DFT results

amorphous oxide with a metal composition of In:Ga:Zn = 10:1:1, In atom (neighbours O at 2.10, 2.14, 2.18 and 2.27 Å; H at 1.90 Å; nearest metal In at 3.27 Å; 1.9 Å from the defect) at an O vacancy holding one H (charge +1; as H on metal; the missing O was bonded to 3 In; nearest metals In at 2.1 Å, In at 2.2 Å, In at 2.3 Å, In at 3.5 Å and In at 3.8 Å) | HSE06 on r2SCAN geometries (remark: such values missed their lab check, which had only other elements; a learned potential made the glass) | ¹¹⁵In quadrupolar coupling constant C_Q: 124 MHz | EFG asymmetry parameter η: 0.56
α-quartz SiO2 (P3221), vacancy of O, net spin 1 μB at charge +1 and 0 μB at charge 0, in a metastable form at charge +1 | HISS (remark: one charge is never the lowest (negative U); such barriers missed their lab check, and real ones can be far lower) | Marcus electron-capture barrier, q = +1: 2.39 eV | Marcus hole-capture barrier, q = 0: 0.00 eV